Calculated properties

Within transition-state theory on rev-vdW-DF2//r2SCAN+rVV10, the reaction C3H7O* + H2 → iPrOH + H* at a full inhibitor layer of isopropanol (bound by iPrOH → C3H7O* + ½ H2; 3.8 per nm²) on bare Ru(0001) (1.57 nm² cell, gas at 10 Pa) (remark: r2SCAN+rVV10 missed its lab check on layers' densities and losses; a lower path may exist; the adsorbed molecule has a nearly broken bond) is found to have an Arrhenius activation energy at 250 °C, relative to the adsorbed state of 0.56 eV and a log10 of the surface reaction rate constant relative to the adsorbed state, k in s⁻¹, T = 250 °C of 7.4.
The reaction Ru(cymene)(chd) → C16H21Ru* + H* (by C-H scission; Ru(cymene)(chd) = (1,3-cyclohexadiene)(p-cymene)ruthenium) on O-terminated TiN(111) with 1 ML O on the sites of the next N layer and H on 1/3 of the O atoms (0.93 nm² supercell) was studied in r2SCAN+rVV10, where its length of the new H-O bond in the product equals 0.96 Å and its length of the new C-O bond in the product equals 1.38 Å.
Within transition-state theory on rev-vdW-DF2//r2SCAN+rVV10, the reaction O-H* + MoCl5 → O-MoCl4* + HCl at a full inhibitor layer of trimethoxy(propyl)silane (bound by Si(nPr)(OMe)3 + H* → SiC5H13O2* + CH4O; 2.0 per nm²), less one molecule per cell, on native oxide of tungsten, modeled as amorphous WO3 with 4.1 OH per nm² (10 Pa gas pressure, 1.46 nm² cell) (remark: not checked against measurements; from a constrained structure, not a true saddle; one patch of a glass that a learned potential made; with estimated vibrations) is found to have an Arrhenius activation energy at 400 °C, relative to the adsorbed state of 0.96 eV, a log10 of the surface reaction rate constant relative to the adsorbed state, k in s⁻¹, T = 400 °C of 6.0 and a log10 of the reaction probability per impingement at T = 400 °C of -5.6.
Within RPBE//r2SCAN+rVV10, the reaction MoOF4 → MoOF3* + F* on bare cubic TaN(100), distorted (1.54 nm² supercell) (remark: not checked against measurements; its electronic state is in doubt; the ideal slab's distortion is peculiar to this cell) is found to have a reaction energy from the separated reactants to the adsorbed products of -4.37 eV.
The reaction MoH2(C5H5)* + H2 → MoH3* + CpH on methylated amorphous SiO2 (a model of SiOCH), with 2.8 Si-CH3 and 1.4 OH per nm², carrying the product of O-H* + MoCp2H2 → O-MoH2(C5H5)* + CpH (1.45 nm² cell) was studied in optB88-vdW//r2SCAN+rVV10 (remark: not checked against measurements; one patch of a glass that a learned potential made; the slab may have a lower form), where its reaction energy from the separated reactants to the separated products equals 3.23 eV.
Within transition-state theory on HSE06-D3(BJ)//r2SCAN+rVV10, the reaction Mo(CO)6 → MoC6O6(NH2)* (in which the surface's Si-N bond parts, with what it took from the surface in brackets) on 2×1 reconstruction of Si(100) with one NH2 and one H coadsorbed on each dimer and NH2 at the same end of every dimer in a row (10 Pa gas pressure, 1.18 nm² cell) (remark: r2SCAN+rVV10 missed its lab check on sticking probabilities; the product can fall back, so it assumes a further step that takes 1 s; with estimated vibrations) is found to have a log10(net TOF / s⁻¹) at 150 °C, without competing reactions of -12.1, a log10(net TOF / s⁻¹) at 250 °C, without competing reactions of -12.8, a log10(net TOF / s⁻¹) at 350 °C, without competing reactions of -13.2 and a log10(net TOF / s⁻¹) at 450 °C, without competing reactions of -13.6.
Dimethylbis(methylcyclopentadienyl)hafnium adsorbed on a full inhibitor layer of acetylacetone (enol) (bound by Hacac + OH* → C5H7O2* + H2O; 3.3 per nm²) on amorphous HfO2 with 6.7×10¹⁴ OH/cm² (10 Pa gas pressure, 1.19 nm² cell) was studied in transition-state theory on HSE06-D3(BJ)//r2SCAN+rVV10 (remark: not checked against measurements; one patch of a glass that a learned potential made; with estimated vibrations), where its log₁₀ of the equilibrium fractional surface coverage of the undissociated molecule at 250 °C, reactions excluded equals -7.9.
Bis(acetylacetonato)dioxomolybdenum adsorbed on a full inhibitor layer of bis(dimethylamino)dimethylsilane (bound by SiMe2(NMe2)2 + H* → SiC4H12N* + C2H7N; 1.8 per nm²) on amorphous Al2O3 with 7.2 OH per nm² (1.11 nm² cell) was studied in HSE06-D3(BJ)//r2SCAN+rVV10 (remark: not checked against measurements; crowded by its periodic images; one patch of a glass that a learned potential made; the slab has a lower form), where its molecular E_ads, negative for exothermic adsorption equals -0.89 eV.